compound & space group & system & method & remark & result \\
\hline
tetragonal lithium lutetium chloride (LiLuCl$_4$) & No. 88 & - & DFT-PBEsol & doubtful & orientationally averaged effective hole mass (harmonic average) 1.825 m_0 \\
monoclinic CBr$_3$F$_3$Si & No. 12 & constrained to the CCl$_3$F$_3$Si lattice & rVV10 & - & orientationally averaged effective hole mass (harmonic average) 1.470 m_0 \\
alpha-PbO2-type MgH$_2$ & - & -1.6% [010] uniaxial strain & TM & - & orientationally averaged effective hole mass (harmonic average) 1.129 m_0; strain energy 0.675 meV/atom; uniaxial stress (tension positive) -1.393 GPa \\
InS & P63/mmc & at 2 GPa & TASK & - & orientationally averaged effective hole mass (harmonic average) 0.407 m_0 \\